Calculated properties

PBEsol ΔSCF on r2SCAN+rVV10 geometries predicts that a Mo atom (bonded to 6 F, and to O of the surface) of intact adsorbed MoF6 on hydroxylated (001) surface of anatase TiO2 with 4.7 terminal OH groups per nm² (0.78 nm⁻² coverage) (remark: not checked against measurements; the real surface's full reconstruction is left out; at best metastable, as a reacted form is lower; less sure, as electrons probably drifted into a level that the hole pulls down; less sure for a transition metal in a compound) has a ΔE_B(Mo 3d5/2) relative to Mo bound to 6 F in MoF6(g) of -3.25 eV.